DFT results

Calculations on Al6PAs3Sb2 in Cm with HSE06@PBE yield a calculated VBM–CBM gap of 1.4 eV. Calculations on ordered W₀.₂₅Mo₀.₇₅Te₂ in P-6m2 (+1% uniaxial strain along [0001]) with rev-vdW-DF2 yield an average volume per atom of 26 Å³ per atom. Calculations on Na₂ZrWS₄ in P-6m2 (+1.5% biaxial strain in the (11-20) plane) with DFT-PBE yield an average DOS within approximately ±0.2 eV of the Fermi level of 0.705 states/eV per atom, an E_strain of 1.689 meV/atom and an average of the two in-plane principal stresses (tension taken as positive) of 1.307 GPa. With LAK, we obtain for CdAl₂Se₂Te₂ in C2 (+3% biaxial strain in the (001) plane, other dimensions held) a calculated VBM–CBM gap of 2.2 eV.